1. triclinic Al8Fe9In4 [No. 1]: hybrid DFT (HSE06) net moment 0.97 μB per atom
2. tetragonal Sb2U [No. 129], uniaxially strained by +1% along [100]: WC net moment 0.00 μB per atom
3. trigonal Ag3NiPt4 [No. 156]: DFT-PBEsol (remark: doubtful) net moment 0.17 μB per atom
4. orthorhombic Co3Fe3Mn [No. 42], uniaxially strained by +2.4% along [010]: hybrid DFT (HSE06) net moment 2.62 μB per atom
5. MoCo2Pt [P4/mmm]: r2SCAN-L net moment 0.44 μB per atom
6. orthorhombic CeCuHf2N4 [No. 63], +2.4% isotropic strain within the (001) plane: hybrid DFT (HSE06) net moment 0.12 μB per atom
7. trigonal Fe2O6Y [No. 162]: DFT-PBEsol net moment 0.56 μB per atom
8. orthorhombic CoCu3Ni [No. 42], Fmm2 ordering: DFT (r2SCAN) net moment 0.48 μB per atom
9. rhombohedral F6NiRh [No. 148]: DFT (r2SCAN) net moment 0.38 μB per atom
10. trigonal CuNiPt2Rh [No. 156], under an applied pressure of 3 GPa: DFT-PBEsol net moment 0.30 μB per atom
11. cubic Al2CoNi [No. 225]: DFT (r2SCAN) net moment 0.31 μB per atom
12. tetragonal FeMgPd6 [No. 107]: DFT-PBEsol net moment 0.57 μB per atom
13. Fe2TeSe6 [P42/mnm]: HSEsol net moment 0.64 μB per atom
14. tetragonal Fe5GaIn2 [No. 123], under an applied pressure of 5 GPa: DFT (r2SCAN) net moment 1.59 μB per atom
15. orthorhombic GeMnO2 [No. 36], -1% isotropic strain within the (010) plane: r2SCAN+rVV10 net moment 0.00 μB per atom
16. corundum-type O3V2: PBEsol+SOC net moment 0.48 μB per atom
17. hexagonal MnNi3 [No. 194]: DFT-PBEsol net moment 1.12 μB per atom [measured: Ni0.75Mn0.25 (Pm-3m): saturation moment per atom = 1.02 μB (atomically ordered)]
18. IrNi5 [Cmmm]: DFT-PBEsol (remark: doubtful) net moment 0.50 μB per atom
19. tetragonal Cd2MnZn4 [No. 139]: PBEsol+SOC (remark: not the ground state) net moment 0.31 μB per atom
20. tetragonal CrHf2Pt [No. 123]: DFT (LDA) net moment 0.10 μB per atom
21. FeCo3Zn4 [P4/mmm]: DFT (r2SCAN) net moment 0.85 μB per atom
22. TaRe3Se6Te2 [P-6m2]: HSE06+D3(BJ) net moment 0.00 μB per atom
23. orthorhombic CuO8SiZn5 [No. 71]: DFT (r2SCAN) (remark: doubtful: two programs disagree under PBEsol) net moment 0.07 μB per atom
24. orthorhombic HgMn3S4 [No. 25]: hybrid DFT (HSE06) (remark: not the ground state) net moment 1.88 μB per atom